DFT results

BaPd2Al (space group Pmmn), (010) surface, 10.4 Å film / r²SCAN / theoretical band-gap energy 0.00 eV
(101) Ge<sub>3</sub>MoNb<sub>4</sub> surface (space group I4/mcm, no. 140), film thickness 6.8 Å / r²SCAN / theoretical band-gap energy 0.00 eV
LaPt<sub>2</sub>ScZn (space group I-4m2, no. 119) / HSE06 / theoretical band-gap energy 0.00 eV
(001) In<sub>2</sub>ScZn surface (space group Cmcm, no. 63), film thickness 7.4 Å / r2SCAN+rVV10 / theoretical band-gap energy 0.00 eV